Simulation summary

crystal, space group, case, functional, remark, result
geikielite (MgTiO3), R-3, "Mg vacancy, in the growth that favours it most", r2SCAN with HSE06 band edges, -, E_form at the VBM (q = +3) 0.86 eV; E_form at the VBM (q = +1) 2.69 eV; E_form at the VBM (q = -2) 6.94 eV
orthorhombic Lu₂BaO₄, #62, barium interstitial, r2SCAN with HSE06 band edges, further charges may be stable, number of unpaired electrons per defect of charge +2 0.00; number of unpaired electrons per defect of charge +1 1